Crystal	Space group	Case	Method	Remark	¹⁹⁷Au Fermi contact term a_iso [MHz]	Dipolar part T of the ¹⁹⁷Au hyperfine coupling (A∥ = a_iso + 2T) [MHz]
diamond cubic Si	Fd-3m	Au on Si's site next to interstitial Na, charge +1, spin 1/2, about Cs symmetry, nucleus: Au with 4 Si at 2.42 to 2.49 Å and 1 Na at 2.68 Å, part of the defect, 2.42 Å from the atom with the most spin	HSE06	transition-metal guests' couplings missed their lab check; the ground state is unsure	-35.1	18.0
antiferrodistortive strontium titanium trioxide	-	Au(Ti) defect, charge 0, spin 1/2, about C1 symmetry, nucleus: Au with 6 O at 1.98 to 2.15 Å, part of the defect and with the most spin	DD-PBE0 on HSE06 geometries	transition-metal guests' couplings missed their lab check; this charge is never the stable one; some of the distortion may be the host's own; the orbital term is left out, and may be large	-49.3	19.5
zinc-blende SiGe	F-43m, #216	Au(Si) defect, an ordered alloy, charge 0, spin 1/2, about Cs symmetry, nucleus: Au with 4 Ge at 2.43 to 2.51 Å, part of the defect, 2.5 Å from the atom with the most spin	r2SCAN on HSE06 geometries	transition-metal guests' couplings missed their lab check; not the lowest state that a search found; the ground state is unsure; sensitive to the k-mesh; rough, as it's sensitive to the k-mesh; the orbital term is left out, and may be large	-36.1	-16.4
cubic diamond (carbon)	-	Au(C) defect, charge -2, spin 1/2, about Cs symmetry, nucleus: Au with 7 C at 1.91 to 2.53 Å, part of the defect, 1.92 Å from the atom with the most spin	HSE06	transition-metal guests' couplings missed their lab check; the orbital term is left out, and may be large	-49.3	38.3